According to r2SCAN meta-GGA, La2Ga2As [R-3m] (spin-orbit: if heavy) has a r2SCAN square-wire resistivity ρ (w = 8 nm, T = 300 K, any SOC correction included) of 83.2 μΩ·cm.
According to r2SCAN meta-GGA, Ba2CuPd [#194] (spin-orbit: if heavy) has a r2SCAN square-wire resistivity ρ (w = 8 nm, T = 300 K, any SOC correction included) of 45.1 μΩ·cm.
At the r2SCAN meta-GGA level, Mg2AgIn [P4/mmm] (spin-orbit: if heavy) shows a r2SCAN square-wire resistivity ρ (w = 8 nm, T = 300 K, any SOC correction included) of 15.0 μΩ·cm.
At the r2SCAN meta-GGA level, C3V4 [#65] shows a r2SCAN square-wire resistivity ρ (w = 8 nm, T = 300 K, any SOC correction included) of 26.9 μΩ·cm, an electron momentum relaxation time at 300 K (Drude model) of 10.6 fs, a ρ_ph(77 K) from Ziman's formula (r2SCAN, with any SOC correction) of 1.86 μΩ·cm, a plasma energy ħω_p (r2SCAN) of 3.95 eV, a d ln ρ_e-ph/dT at T = 300 K (r2SCAN, SOC-corrected where applicable) of 0.463 % per K and a resistivity anisotropy ρ_max/ρ_min (r2SCAN, with any spin-orbit correction) of 2.22.
According to r2SCAN meta-GGA, LiPdBe2 [Fm-3m] (spin-orbit: if heavy) has a r2SCAN square-wire resistivity ρ (w = 8 nm, T = 300 K, any SOC correction included) of 19.8 μΩ·cm.
According to r2SCAN meta-GGA, GeSiZr [#63] (spin-orbit: if heavy) has a r2SCAN square-wire resistivity ρ (w = 8 nm, T = 300 K, any SOC correction included) of 42.7 μΩ·cm.
At the r2SCAN meta-GGA level, AlGa2Nb [#139] shows a r2SCAN square-wire resistivity ρ (w = 8 nm, T = 300 K, any SOC correction included) of 34.3 μΩ·cm, an electron Drude lifetime τ_D at T = 300 K from r2SCAN, with spin–orbit correction if any of 43.7 fs, a ρ_ph(77 K) from Ziman's formula (r2SCAN, with any SOC correction) of 3.50 μΩ·cm, a plasma frequency (r2SCAN, with any SOC correction) of 1.90 eV, a d ln ρ_e-ph/dT at T = 300 K (r2SCAN, SOC-corrected where applicable) of 0.385 % per K and a resistivity anisotropy ρ_max/ρ_min (r2SCAN, with any spin-orbit correction) of 4.12.
According to r2SCAN meta-GGA, BeGeZr [#194] (spin-orbit: if heavy) has a r2SCAN square-wire resistivity ρ (w = 8 nm, T = 300 K, any SOC correction included) of 67.9 μΩ·cm.